First-principles data

r²SCAN with HSE06 band edges run on Al2O3/crystalline W3ZrC4 interface, with 7 interfacial O atoms per nm² (remark: a learned potential made the glass; doubtful) finished: p-type Schottky barrier height = 4.063 eV